First-principles data

H/Si(001)-(2×1) (fully covered apart from the reacting sites), band of the bend of GeH bonded to Cl and two Si (the higher in wavenumber of 2 such; one mode per cell) at the reacting site before the step Cl* + H* → HCl(g) (with one atom from each of two neighbouring top atoms that aren't dimerised (GeH-Cl and GeH-H); each site atom also has an outer H), 2.4 nm² cell by r2SCAN+rVV10 (remark: not checked against measurements) -> infrared band strength per cell for out-of-plane polarisation 9.0 km/mol
Ru(0001), with a quarter layer of O in hcp hollows (2×2), band of the antisymmetric deformation of CH3 bonded to N (mixed with the umbrella of CH3 bonded to N; the higher in wavenumber of 2 such; 16 modes per cell) at the reacting site after the step Hf(NMe2)4 → Hf(NMe2)3* + NMe2*, 1.0 nm² cell by r2SCAN+rVV10 (remark: not checked against measurements; the product may have lower forms) -> infrared band strength per cell for out-of-plane polarisation 12 km/mol
hydroxylated (101) face of α-cristobalite SiO2 with 4.9 OH nm⁻² present as single silanols, band of the wag of NH2 bonded to N and Ru (mixed with the N-N stretch of NH2 bonded to N and Ru; skeletal bend at Ru bonded to two N and two O; one mode per cell) at the reacting site after the step O-Ru(EtCp)* + N2H4 → O-Ru(NHNH2)* + EtCpH (earlier: Ru(EtCp)(dmpd) binds at O-H and loses dmpd as Hdmpd; dmpd = 2,4-dimethylpentadienyl), 1.6 nm² cell by rev-vdW-DF2 (remark: not checked against measurements; the product may have lower forms) -> infrared band strength per cell for out-of-plane polarisation 14 km/mol
hydroxylated (0001) surface of α-Al2O3 at a bridging OH coverage of 15.3 nm⁻², band of the Mo-F stretch of F bonded to Mo (the higher in wavenumber of 2 such; one mode per cell) at the reacting site before the step O-H* + O-MoF5* → (O)2MoF4* + HF (earlier: MoF6 binds at O-H and loses F as HF), 1.4 nm² cell by r2SCAN+rVV10 (remark: not checked against measurements) -> infrared band strength per cell for out-of-plane polarisation 43 km/mol
β-Si3N4(0001) with 6.0 NH2/nm² and 6.0 NH/nm², band of the Hf-N stretch of NH2 bonded to Hf (mixed with the motion of the slab's own bonds; one mode per cell) at the reacting site after the step N-H* + N-Hf(NH2)3* → (N)2Hf(NH2)2* + NH3 (earlier: HfCl4 binds at N-H and loses Cl as HCl, then NH3 replaces the grafted group's Cl with NH2, releasing HCl (three times)), 1.5 nm² cell by GGA-PBEsol (remark: not checked against measurements; the product may have lower forms; less sure, as it couples to atoms that were held) -> infrared band strength per cell for out-of-plane polarisation 13 km/mol
bare buckled-dimer Ge(100)-p(2×2) surface, band of the symmetric Hf-N stretch of N bonded to two C and Hf (mixed with the rock of CH3 bonded to N; symmetric N-C stretch of CH3 bonded to N; one mode per cell) at the reacting site after the step Hf(NMe2)4 → Hf(NMe2)3* + NMe2*, 1.3 nm² cell by r2SCAN+rVV10 (remark: not checked against measurements; the product may have lower forms) -> infrared band strength per cell for out-of-plane polarisation 10 km/mol